First-principles data

[r2SCAN] Cd5HgTe6 (space group R3, No. 146), Va(Te) (q = 0) defect (site 4 of 4), 24-atom simulation cell: calculated widest gap near the Fermi level = 1.112 eV, calculated gap between filled and empty levels = 1.112 eV
[r²SCAN+D3(BJ)-ATM] Ag2HPS4 (space group P1, No. 1), Ge(P) defect, 1-in-4 replacement: calculated widest gap near the Fermi level = 2.201 eV, calculated gap between filled and empty levels = 0.000 eV